Simulation summary

CsHgScI6 in C2
functional: r2SCAN+rVV10
field gradient Vzz (Hg): -27.5 ×10²¹ V/m²
field gradient's asymmetry (Hg): 0.39

Y2SiCl2 in P-3m1
functional: r2SCAN+rVV10 shifted to the HSE06 gap
refractive index at 589 nm: 1.89

α-cristobalite-structured SiO2 (111) covered by Pt (111)
functional: r2SCAN+rVV10 with HSE06 band edges
electron barrier: 3.73 eV
experiment: Pt on SiO2 (amorphous): Schottky barrier for electrons 4.3 eV (film, internal photoemission)

TmBi2O4I in P4/mmm
functional: r2SCAN meta-GGA
hole Frohlich coupling: 2.91
hole polaron binding: 119 meV
hole polaron mass: 2.2 m_e

Ba6Au2I3Br in C2/m
functional: r2SCAN+rVV10
electrons per atom (filled shells, Ba 5p): 6.0
band centre from the valence band top (filled shells, Ba 5p): -14.55 eV
electrons per atom (filled shells, Au 5d): 9.8
band centre from the valence band top (filled shells, Au 5d): -4.52 eV
electrons per atom (filled shells, I 5p): 5.7
band centre from the valence band top (filled shells, I 5p): -5.00 eV

trilithium niobate in I-43m, substitutional W impurity at the Nb site (WNb)
functional: r2SCAN with HSE06 band edges
transition level above valence band (+1/0): 4.54 eV
transition level below conduction band (+1/0): 0.97 eV
transition level above valence band (0/-1): 4.93 eV
transition level below conduction band (0/-1): 0.59 eV

FeCl6 in P-1
functional: r2SCAN+U+rVV10
electron mass (at 2° from [01−1]): 1.1 m_e
electron mass (at 2° from a): 20 m_e

SrY12Co6 in Im-3
functional: r2SCAN meta-GGA
mean spins by Hirshfeld partitioning (Co): 0.79 μB